| compound | space group | case | functional | calculated direct band gap [eV] | experimental value |
|---|---|---|---|---|---|
| titanium tin platinum sulfide (TiSnPt2S8) | C2/m, no. 12 | uniaxially strained by +1.6% along [001] | HSEsol | 1.375 | - |
| In3Al2B3P8 | P222, no. 16 | - | HSE06 | 1.250 | - |
| C6H2F4O2 | P21/c, no. 14 | under an applied pressure of 3 GPa | DD-RSH-CAM | 6.462 | - |
| RbI (rubidium iodide) | R3m, no. 160 | - | LDA | 3.341 | RbI (NaCl structure, Fm-3m): band gap 6.15 eV |
| C3H4I2O2 | P21/c, no. 14 | - | DD-RSH-CAM | 5.713 | - |
| lead tin magnesium telluride (PbSnMgTe3) | Imm2, no. 44 | (100) biaxial strain, ε∥ = +3%, ε⊥ = 0 | SCAN0 | 1.908 | - |
| GaAl5P4N2 | Cm, no. 8 | - | HSE06@PBE | 1.090 | - |
| Cd2Zn2Se3Te | C2, no. 5 | under biaxial strain of +1% in the (001) plane | r2SCAN+D3(BJ) | 1.170 | - |
| hafnium palladium sulfide (Hf2PdS6) | P-1, no. 2 | - | HSE06+D3 | 1.706 | - |
| ZnSnSb2 (zinc tin antimonide) | I-42d, no. 122 | uniaxially strained by +0.8% along [110] | HISS | 0.855 | unstrained ZnSnSb2 (chalcopyrite, I-42d): band gap 0.4 eV |
| RbPbIBr2 | Cmc21 | - | HSE06 | 3.593 | - |
| BeCd3SeTe3 | Amm2, no. 38 | - | HSE12s | 1.923 | - |